Simulation summary

Q: What does LDA (VWN) give for trigonal Ac$_{2}$SiBr$_{2}$ (P-3m1, no. 164) (remark: doubtful: the gap is so narrow that the bands may be inverted)?
A: The orientationally averaged effective hole mass (harmonic average) is 0.464 m₀.

Task: estimate the HLE16 result for monoclinic Ga$_{2}$Te$_{5}$ (C2/c, no. 15).
Answer: orientationally averaged effective hole mass (harmonic average) 0.951 m₀

Task: estimate the DFT (PBEsol) result for monoclinic ordered Cd$_{2}$Ge$_{0.5}$Si$_{0.5}$O$_{4}$ (P2/m, no. 10) (keeping the Cd$_{4}$SnSiO$_{8}$ lattice) (remark: doubtful).
Answer: orientationally averaged effective hole mass (harmonic average) 4.581 m₀

Q: What does r2SCAN+D3(BJ) give for C18H4F4N4S4 (P-1)?
A: The orientationally averaged effective hole mass (harmonic average) is 2.701 m₀.

Q: What does DFT (PBEsol) give for Be2SnSiP4 (I-4)?
A: The orientationally averaged effective hole mass (harmonic average) is 0.258 m₀.

Task: estimate the DFT-LDA result for orthorhombic ordered Ga$_{0.25}$Al$_{0.75}$P$_{0.5}$Sb$_{0.5}$ (Amm2, no. 38).
Answer: orientationally averaged effective hole mass (harmonic average) 0.175 m₀

Q: What does rVV10 give for orthorhombic C$_{3}$H$_{5}$I$_{5}$NNb (Pna2$_{1}$, no. 33)?
A: The orientationally averaged effective hole mass (harmonic average) is 2.416 m₀.

Task: estimate the mBJ result for KYHfTiO6 (F-43m) (at 4 GPa).
Answer: orientationally averaged effective hole mass (harmonic average) 1.361 m₀

Task: estimate the DFT (PBEsol) result for tetragonal Zr$_{3}$Pt$_{4}$Sb$_{4}$ (I-42m, no. 121).
Answer: orientationally averaged effective hole mass (harmonic average) 0.483 m₀, VRH shear modulus G 51.75 GPa, Young's modulus (Voigt–Reuss–Hill average) 136.6 GPa, C11 183.5 GPa and C12 99.51 GPa

Q: What does DFT (r2SCAN) give for tetragonal Li$_{3}$SbO$_{4}$ (I4/mmm, no. 139) (keeping the Li$_{3}$UO$_{4}$ lattice)?
A: The orientationally averaged effective hole mass (harmonic average) is 1.917 m₀.

Task: estimate the DFT-LDA result for orthorhombic Pb$_{2}$HfS$_{4}$ (Pbam, no. 55).
Answer: orientationally averaged effective hole mass (harmonic average) 0.478 m₀

Task: estimate the BEEF-vdW result for orthorhombic NaHg$_{2}$GaS$_{4}$ (Ama2, no. 40) (remark: doubtful).
Answer: orientationally averaged effective hole mass (harmonic average) 0.525 m₀